Computed values

rutile germanium dioxide, initial structure: rutile
functional: HSE06@PBE
computed bandgap: 3.0 eV
experimental value: optical gap 5.35 eV (rutile, direct-allowed transition)